Computed values

| Crystal | Case | Method | Bond length from Ru to the ligand's sulfuryl O [Å] | Shortest bond length from Ru to water [Å] | Longest bond length from Ru to water [Å] |
|---|---|---|---|---|---|
| [Ru(SO4)2(H2O)4]− in water | octahedral, doublet, ligand bound by 2 sulfuryl O; ligand, in any protonation state: sulfate | B3LYP-D4/C-PCM with no outer waters | 2.012 | 2.076 | 2.102 |
| [Ru(CH3O3S)(H2O)5]²⁺(aq) | octahedral, doublet, ligand bound by 1 sulfuryl O; ligand, in any protonation state: methanesulfonate | B3LYP-D4/C-PCM with no outer waters | 2.005 | 2.030 | 2.095 |